Simulation summary

Formula & System & Theory & Remark & Result \\
\hline
OH-terminated SiO$_{2}$(101) (α-cristobalite, single silanols, 4.9 OH nm⁻²) & etch step (*NH)SiF2(CH3) + HF(g) + H2O(g) → *NH2 + H2O(g) + SiF3(CH3)(g) (HF breaking the last Si-N back bond, with H2O as the proton's relay), 1.63 nm² surface cell & HSE06-D3(BJ)//r2SCAN+rVV10 with a CCSD(T) cluster correction & r2SCAN+rVV10 missed its lab check on barriers & barrier height ΔE‡ above the adsorbed pre-reaction complex 0.78 eV; E$_{TS}$ (relative to separated reactants) -0.43 eV; reverse barrier from the adsorbed products 0.85 eV; ΔE$_{overall}$ (maximum of later-state minus earlier-state energy, incl. desorption) 0.80 eV \\
bixbyite indium sesquioxide & $\mathrm{Vac_{In}}$-$\mathrm{Zr_{In}}$ complex, charge -1, spin 1/2, on the In site with 6 O at a mean 2.18 Å and the In site with 6 O at a mean 2.19 Å, about C1 symmetry, nucleus: In with 6 O at 2.14 to 2.20 Å, 4.51 Å from the atom with the most spin & HSE06 & this charge is never the stable one; the isotropic part lacks core polarization & Fermi contact hyperfine parameter a of ¹¹⁵In -21.7 MHz; axial hyperfine parameter b for indium-115 (with A∥ = a + 2b) 1.11 MHz \\
amorphous InGaO_x (In/Ga = 1/2) & O atom (bonded to 2 In and 2 Ga; 3.68 Å from the defect) at an O vacancy holding two H (charge +2; as one H on metal and a hydroxyl; the missing O was bonded to 1 In and 2 Ga; nearest metals Ga at 1.9 Å, In at 2.2 Å, Ga at 2.5 Å, Ga at 2.8 Å and Ga at 3.6 Å) & r²SCAN & such values missed their lab check; a learned potential made the glass & NQCC C_Q for ¹⁷O -1.91 MHz; quadrupolar asymmetry 0.71 \\
the reactant complex of the gas-phase protolysis Sc(acac)3 + HCl → Sc(acac)2Cl + Hacac & singlet; Hacac: acetylacetone (enol), acac: acetylacetonate & PW6B95-D3(BJ)//ωB97X-D3(BJ) & not checked against measurements & H$_{rel}$ (298 K, separated reactants as zero) -32.2 kJ/mol \\